crystal  space group  method  result
MnPt5  P2/m, #10  AM05  electronic DOS in a window of about ±0.4 eV centered on the Fermi energy 1.012 states/eV per atom; spin polarisation of the electronic states near the Fermi level 21.91 %; largest atomic spin magnetic moment 3.742 μB
Ni5AuPd2  Cmmm  PBEsol  electronic DOS in a window of about ±0.4 eV centered on the Fermi energy 1.473 states/eV per atom; spin polarisation of the electronic states near the Fermi level -61.02 %; Voigt–Reuss–Hill shear modulus 77.30 GPa; isotropic Young's modulus in the Voigt–Reuss–Hill (VRH) scheme 206.3 GPa; highest Γ-point phonon frequency of the simulation cell 277.0 1/cm; largest atomic spin magnetic moment 0.772 μB